First-principles data

Task: estimate the rVV10 result for TiMnTe4 (space group P-3m1) (under 1.5 GPa pressure).
Answer: magnetic moment 0.5 μB per atom

Q: What does r2SCAN give for Ca2C3 (space group C2/m)?
A: The density is 2.648 g/cm³, the mean distance to the nearest neighbour is 1.803 Å, the lattice constant a is 5.382 Å, the lattice constant b is 5.281 Å, the lattice constant c is 5.293 Å and the β of the conventional cell is 104.4 °.